DFT results

r²SCAN+rVV10 gives Ir1 Sb16 Si15 Te48 (space group #1) a formation enthalpy of -0.13 eV/atom.
r²SCAN+rVV10 predicts that Ag2 Cd1 Ga1 Se4 (space group #31) has a formation enthalpy of -0.40 eV/atom.
r²SCAN predicts that Sc3GaN (space group Pm-3m) has a formation enthalpy of -1.29 eV/atom.
r²SCAN predicts that LaNi (space group Cmcm) has a formation enthalpy of -0.26 eV/atom. Experiment gives it a formation enthalpy of -49.6 kJ/mol (298 K, high temperature calorimetry).
r²SCAN+rVV10 predicts that KCdSb (space group P4/nmm) has a formation enthalpy of -0.52 eV/atom.
HSE gives Na2 O12 P3 Sn1 Y1 (space group #9) a formation enthalpy of -2.48 eV/atom.
r²SCAN predicts that Cu3 Ga1 S4 (space group #121) has a formation enthalpy of -0.51 eV/atom.
HSE gives As1 Cu1 Ga2 Te2 (space group #119) a formation enthalpy of -0.42 eV/atom.
r²SCAN predicts that Ce2 Co15 Ga2 (space group #166) has a formation enthalpy of -0.07 eV/atom.
r²SCAN predicts that quadruple perovskite YCu₃Mn₄O₁₂ has a formation enthalpy of -1.92 eV/atom.
r²SCAN gives Ca2 Mg12 Pt7 (space group #174) a formation enthalpy of -0.76 eV/atom.
PBE0 predicts that Ga2 O6 Sr3 (space group #148) has a formation enthalpy of -2.48 eV/atom.
r²SCAN predicts that Al1 As1 Se1 Zn1 (space group #31) has a formation enthalpy of -0.74 eV/atom.
r²SCAN predicts that Al5 Co6 Mn1 (space group #164) has a formation enthalpy of -0.47 eV/atom.
r²SCAN gives Ga4 O7 Pb1 (space group #15) a formation enthalpy of -1.92 eV/atom.
r²SCAN+D4 gives Pt3TiC32S16F48 (space group P-1) a formation enthalpy of -1.11 eV/atom.
r²SCAN+rVV10 gives B1 Ba1 Bi1 S4 (space group #12) a formation enthalpy of -1.12 eV/atom.
r²SCAN+U gives Mn1 O8 W2 Y1 (space group #7) a formation enthalpy of -2.59 eV/atom.
r²SCAN predicts that Cu4 La1 Sr1 (space group #47) has a formation enthalpy of -0.10 eV/atom.
r²SCAN+rVV10 gives Ba1 Bi1 Ca1 O6 Pr1 (space group #2) a formation enthalpy of -2.59 eV/atom.
r²SCAN predicts that Ti3Pt7 (space group C2/m) has a formation enthalpy of -0.94 eV/atom.
HSEsol gives Ca1 Cl40 Tl24 Zn7 (space group #119) a formation enthalpy of -1.19 eV/atom.
r²SCAN gives ordered GaSb₀.₁₂₅P₀.₈₇₅ (space group #216) a formation enthalpy of -0.44 eV/atom.
r²SCAN gives Al3 Co14 Pr2 (space group #166) a formation enthalpy of -0.06 eV/atom.
r²SCAN+rVV10 gives Sb1 Tc2 Ti1 (space group #225) a formation enthalpy of -0.43 eV/atom.
r²SCAN predicts that C2 Mg1 Zr3 (space group #194) has a formation enthalpy of -0.72 eV/atom.
DFT-LDA gives Pt7 Ru1 (space group #225) a formation enthalpy of 0.04 eV/atom.
r²SCAN+rVV10 predicts that CePtCuGe2 (space group P4/nmm) has a formation enthalpy of -0.78 eV/atom.
r²SCAN+U predicts that B2 Fe2 K2 O7 (space group #150) has a formation enthalpy of -2.20 eV/atom.
HSEsol predicts that Ag8 Br1 In8 Se8 Te7 (space group #5) has a formation enthalpy of -0.42 eV/atom.
r²SCAN gives AgRhS2 (space group R3m) a formation enthalpy of -0.43 eV/atom.
r²SCAN predicts that Y3MgCu4 (space group R-3m) has a formation enthalpy of -0.18 eV/atom.